DFT results

[DFT-HSE06] SrCaAuAl [Amm2]: density of electronic states g(E) within roughly 0.2 eV on either side of the Fermi level = 0.693 states/eV per atom, average electron speed at the Fermi level = 5.234 10⁵ m/s
[DFT-HSE06] Zr₄Ta₂C₅ [No. 12]: cell volume per atom = 13.3 Å³ per atom
[DFT-r2SCAN] ordered Sn₀.₅Ge₀.₅Sb₂Te₄, point defect As_Te (site 1 of 4) in a sheet, 1 in 16 (remark: doubtful): work function = 5.02 eV
[DFT-PBEsol] CaLa6Te8 [I4/mmm], neutral Ca interstitial, 30-atom cell: density of electronic states g(E) within roughly 0.4 eV on either side of the Fermi level = 0.530 states/eV per atom
[DFT-HSE06] Pa₃As₄ [No. 220], point defect Sn_As, 1 in 16: density of electronic states g(E) within roughly 0.4 eV on either side of the Fermi level = 0.981 states/eV per atom
[DFT-r2SCAN] Ba₂PtPdGa₆ [No. 166], point defect Al_Ga, 1 in 18: density of electronic states g(E) within roughly 0.4 eV on either side of the Fermi level = 0.258 states/eV per atom
[rev-vdW-DF2] CaRhBi₂ [No. 129], point defect Cd_Bi (8-fold site), 1 in 16: density of electronic states g(E) within roughly 0.4 eV on either side of the Fermi level = 0.585 states/eV per atom
[DFT-r2SCAN] Nb₃VGa₂C₂(112̄0) slab [No. 156], 6.1 Å film: mean distance to the closest neighbouring atom = 2.197 Å, geometric slab thickness excluding atomic radii = 4.679 Å, minimum interatomic distance = 1.927 Å
[r2SCAN+D3(BJ)-ATM] ZrTi2Se6 [C2/m], sheet, 2 layers: EA = 5.47 eV
[DFT-HSE06] Ga₃BNAs₃(010) slab [No. 8], 9.1 Å film: EA = 4.05 eV
[DFT-PBEsol] α-PbO2-type TiO₂, point defect Ce_Ti, 1 in 8: cell parameter a = 4.641 Å, length of lattice vector b = 5.548 Å, lattice parameter c = 4.975 Å, mean dopant–neighbour distance over the 6 closest atoms = 2.208 Å, per-atom volume change ΔV/V_0 = 5.275 %
[r2SCAN+rVV10] MoPt3Pd3 [P63/m], (0001) surface, 4.5 Å film: density of electronic states g(E) within roughly 0.2 eV on either side of the Fermi level = 1.116 states/eV per atom
[BLYP] Cs₂LiCrBr₆ [No. 164] (remark: doubtful: it includes the strain energy of another functional's geometry): ΔH_f = -1.58 eV/atom
[DFT-HSE06] Pt₄CuAl₃(100) slab [No. 69], 5.9 Å film (remark: doubtful): density of electronic states g(E) within roughly 0.2 eV on either side of the Fermi level = 0.327 states/eV per atom
[r2SCAN+D3(BJ)-ATM] Y₆Bi₂Sb₃Te [No. 12], neutral point defect Yᵢ, 36-atom cell, from the pure elements (remark: doubtful: it includes the strain energy of another functional's geometry): formation energy = 4.06 eV
[DFT-PBEsol] Tb2Fe2CSi2 [C2/m], (010) surface, 3.9 Å film: work function = 3.84 eV
[HSE12s] Ni₆SnTe₂(100) slab [No. 107], 5.6 Å film: work function = 4.63 eV
[MACE-MPA-0 (machine-learned potential)] Ti2Mn2VFeAl2 [P-4m2]: cell volume per atom = 13.4 Å³ per atom
[PBEsol+D3(BJ)] La₄AsTe₃ [No. 139] (remark: doubtful: it includes the strain energy of another functional's geometry): ΔH_f = -1.55 eV/atom
[DFT-HSE06] ordered In₀.₅Al₀.₅Se [No. 160], neutral point defect Oᵢ, 28-atom cell: calculated widest band gap in the vicinity of the Fermi level = 0.430 eV, calculated HOMO-LUMO gap = 0.000 eV
[DFT (LDA)] Pt₂NiCu₃(110) slab [No. 12], 10.1 Å film: density of electronic states g(E) within roughly 0.2 eV on either side of the Fermi level = 0.859 states/eV per atom
[DFT-r2SCAN] Au₆Ag₅Cu(001) slab [No. 71], 6.1 Å film: work function = 4.63 eV
[WC] Sr₃AlO₄F [No. 140], point defect K_Sr (10-fold site), 1 in 12 (remark: doubtful: the moment doesn't fit the electron count, so bands are partly filled on this k-mesh): calculated widest band gap in the vicinity of the Fermi level = 4.144 eV, calculated HOMO-LUMO gap = 0.000 eV
[r2SCAN+SOC] Pt₃Au [No. 47], neutral point defect V_Pt (next to 4 Au and 8 Pt), 32-atom cell: density of electronic states g(E) within roughly 0.4 eV on either side of the Fermi level = 1.095 states/eV per atom
[DFT (LDA)] Cd₃S₂Te [No. 43], point defect I_S (site 3 of 3), 1 in 8 (remark: doubtful: it includes the strain energy of another functional's geometry): substitutional energy = 1.03 eV
[r2SCAN+SOC] Pd2Au2AgCu2 [C2/m], (001) surface, 5.9 Å film: work function = 4.63 eV
[r2SCAN+rVV10] ordered PbS₀.₆₂₅Se₀.₃₇₅ [No. 25], neutral point defect V_Pb (site 2 of 8), 32-atom cell: calculated widest band gap in the vicinity of the Fermi level = 0.667 eV, calculated HOMO-LUMO gap = 0.000 eV
[DFT-PBEsol] Cu₂C₃S₃ [No. 2]: cell parameter a = 3.809 Å, length of lattice vector b = 8.245 Å, lattice parameter c = 8.283 Å
[DFT-HSE06] CuInSn [P42/mmc], (101) surface, 7.3 Å film: density of electronic states g(E) within roughly 0.2 eV on either side of the Fermi level = 0.312 states/eV per atom
[DFT (LDA)] Ga2Al9InP6Sb6 [Pm], far pair (remark: doubtful: it includes the strain energy of another functional's geometry): pair binding energy (negative = bound) = 0.012 eV
[BLYP] IrO2 [P42/mnm], Pd substituting for Ir, 1 in 8: density of electronic states g(E) within roughly 0.4 eV on either side of the Fermi level = 0.531 states/eV per atom
[PBEsol+D3(BJ)] wurtzite-derived Mg₂SbN₃(110) slab, 5.1 Å film: EA = 4.08 eV